First-principles data

Ga3AlP2As2 (Pmm2), under 0.5 GPa / r2SCAN / lowest Γ-point phonon frequency excluding acoustic modes (imaginary reported as negative) 74.22 cm⁻¹ / mean electronic dielectric constant ε_∞ 9.570 / long-wavelength refractive index n_∞ averaged over polarisation directions 3.094
WMoRh2 (P4/mmm) / LDA / lowest Γ-point phonon frequency excluding acoustic modes (imaginary reported as negative) 127.6 cm⁻¹